First-principles data

Rh₆CuIn₅ (Cmmm)
functional: r2SCAN meta-GGA
reflectance (450 nm): 48 %
reflectance (550 nm): 54 %
reflectance (633 nm): 55 %
reflectance (650 nm): 55 %

YMgTl (P6̄2m)
functional: r2SCAN meta-GGA
reflectance (450 nm): 56 %
reflectance (550 nm): 59 %
reflectance (633 nm): 59 %
reflectance (650 nm): 59 %

FePd₃Cu₂ (P4/mmm)
functional: r2SCAN meta-GGA
reflectance (450 nm): 60 %
reflectance (550 nm): 65 %
reflectance (633 nm): 67 %
reflectance (650 nm): 68 %

Hf₃Rh₄Si₄ (Immm)
functional: r2SCAN meta-GGA
reflectance (450 nm): 51 %
reflectance (550 nm): 49 %
reflectance (633 nm): 51 %
reflectance (650 nm): 51 %